According to r2SCAN+rVV10 with HSE06 band edges, monolayer SnS stacked on monolayer SiH has a CBO (SnS relative to SiH) of -0.300 eV.
At the r2SCAN+rVV10 with HSE06 band edges level, MoSeTe on Mo0.75W0.25S2 shows a CBO (MoSeTe relative to Mo0.75W0.25S2) of 0.626 eV.